bare Mo(110), methoxo(methyl)bis(methylcyclopentadienyl)hafnium adsorbed, 1.12 nm² cell | r2SCAN+rVV10 (remark: crowded by its periodic images; the adsorbed molecule has a nearly broken bond) | minimum Hf(molecule)–Mo(surface) distance 2.87 Å | minimum O(molecule)–Mo(surface) distance 2.13 Å | minimum C(molecule)–Mo(surface) distance 2.30 Å | maximum Hf-C bond elongation upon adsorption 52 % | total Bader charge of the adsorbed molecule -0.99 e